a-SiO2 (4.1 OH/nm²), reaction OH* + OctSH → C8H17S* + H2O (OctSH = 1-octanethiol), lateral cell area 2.90 nm², under 10 Pa of gas; transition-state theory on optB88-vdW//r²SCAN+rVV10 (remark: r2SCAN+rVV10 missed its lab check on sticking probabilities; one patch of a glass that a learned potential made; the slab has a lower form); log10(net TOF / s⁻¹) at 150 °C, without competing reactions: -8.7; log10(net TOF / s⁻¹) at 250 °C, without competing reactions: -7.3; log10(net TOF / s⁻¹) at 350 °C, without competing reactions: -6.6; log10(net TOF / s⁻¹) at 450 °C, without competing reactions: -6.1